Task: estimate the DFT-r2SCAN result for off-center Cl on Si's site in ZrSi (Cmcm) (remark: not checked against measurements).
Answer: formation energy relative to that of Cl's most stable site (extreme Zr-rich limit, where a native defect costs no energy) 0.00 eV, formation energy relative to that of Cl's most stable site (extreme Si-rich limit, where a native defect costs no energy) 1.38 eV and formation energy relative to that of Cl's most stable site (chemical potentials midway between their two extremes) 0.00 eV

Task: estimate the DFT-r2SCAN result for Cl on Si's site in TiSi2 (Fddd) (with a the shortest axis and c the longest) (remark: not checked against measurements).
Answer: formation energy relative to that of Cl's most stable site (extreme Ti-rich limit, where a native defect costs no energy) 0.00 eV, formation energy relative to that of Cl's most stable site (extreme Si-rich limit, where a native defect costs no energy) 0.21 eV and formation energy relative to that of Cl's most stable site (chemical potentials midway between their two extremes) 0.00 eV

Task: estimate the DFT-r2SCAN result for off-center Cl on Au's site in AuAl (P21/m) (the 2e Au site whose nearest neighbor is Al at 2.59 Å, cell with β = 92°) (remark: not checked against measurements).
Answer: formation energy relative to that of Cl's most stable site (extreme Au-rich limit, where a native defect costs no energy) 0.17 eV, formation energy relative to that of Cl's most stable site (extreme Al-rich limit, where a native defect costs no energy) 0.17 eV and formation energy relative to that of Cl's most stable site (chemical potentials midway between their two extremes) 0.17 eV

Task: estimate the DFT-r2SCAN result for Clᵢ in HfSi (#62) (remark: not checked against measurements).
Answer: formation energy relative to that of Cl's most stable site (extreme Hf-rich limit, where a native defect costs no energy) 5.31 eV, formation energy relative to that of Cl's most stable site (extreme Si-rich limit, where a native defect costs no energy) 3.09 eV and formation energy relative to that of Cl's most stable site (chemical potentials midway between their two extremes) 3.35 eV

Task: estimate the DFT-PBEsol result for off-center substitutional Cl at the Cu site in CuAl (#12) (the 4i Cu site whose nearest neighbor is Al at 2.49 Å, cell with β = 125°) (remark: not checked against measurements; a host atom left its site as it relaxed).
Answer: formation energy relative to that of Cl's most stable site (extreme Cu-rich limit, where a native defect costs no energy) 0.43 eV, formation energy relative to that of Cl's most stable site (extreme Al-rich limit, where a native defect costs no energy) 0.26 eV and formation energy relative to that of Cl's most stable site (chemical potentials midway between their two extremes) 0.26 eV

Task: estimate the RPBE result for Clᵢ in MoSi₂ (#139) (remark: not checked against measurements; may not be converged with the cell's size).
Answer: formation energy relative to that of Cl's most stable site (extreme Mo-rich limit, where a native defect costs no energy) 5.72 eV, formation energy relative to that of Cl's most stable site (extreme Si-rich limit, where a native defect costs no energy) 5.23 eV and formation energy relative to that of Cl's most stable site (chemical potentials midway between their two extremes) 4.38 eV

Q: What does DFT-PBEsol give for a Cl-for-Al substitution in Al8Mo3 intermetallic (C2/m, #12) (the 4i Al position, closest neighbor Al at 2.68 Å, β = 101°) (remark: not checked against measurements)?
A: The formation energy relative to that of Cl's most stable site (extreme Al-rich limit, where a native defect costs no energy) is 2.31 eV, the formation energy relative to that of Cl's most stable site (extreme Mo-rich limit, where a native defect costs no energy) is 0.00 eV and the formation energy relative to that of Cl's most stable site (chemical potentials midway between their two extremes) is 0.63 eV.

Q: What does DFT-r2SCAN give for Cl on Al's site in Ni2Al3 (P-3m1) (the 1a Al site) (remark: not checked against measurements)?
A: The formation energy relative to that of Cl's most stable site (extreme Ni-rich limit, where a native defect costs no energy) is 0.68 eV, the formation energy relative to that of Cl's most stable site (extreme Al-rich limit, where a native defect costs no energy) is 2.31 eV and the formation energy relative to that of Cl's most stable site (chemical potentials midway between their two extremes) is 1.49 eV.